r2SCAN meta-GGA gives AgHf₂TeO₈ (Cmmm) (remark: without LO-TO splitting) a highest-frequency Γ mode without LO–TO splitting of 810 cm-1.
r2SCAN meta-GGA predicts that the strontium copper arsenide SrCuAs (P6₃/mmc) (at a temperature of 300 K) has a lattice contribution to the thermal conductivity along a within one grain of size 100 nm of 4.3 W/(m K), an intragrain lattice thermal conductivity along b for a grain size of 100 nm of 4.3 W/(m K) and a lattice thermal conductivity κL of an individual 100 nm crystallite along the c axis of 2.9 W/(m K).